DFT results

Formula; Symmetry; Functional; Enthalpy of formation [eV per atom]
MgHg2BeZn2S6; No. 8; r2SCAN; -0.85